{"compound": "TaSi₂ (tantalum silicide)", "space_group": "#180", "system": "Os dopant on a Ta site (OsTa), rich limits from the elemental reference phases or the onset of spontaneous vacancy formation, neglecting secondary compound phases", "method": "RPBE on r²SCAN geometries", "remark": "not checked against measurements", "solution energy (Ta-rich, Os from bulk Os) [eV]": 1.23, "solution energy (Si-rich, Os from bulk Os) [eV]": -0.10}
{"compound": "Mo₃Al intermetallic", "space_group": "#223", "system": "Mn dopant on a Mo site (MnMo)", "method": "RPBE on r²SCAN geometries", "remark": "not checked against measurements", "solution energy (against bulk Mn and bulk Mo) [eV]": 0.56}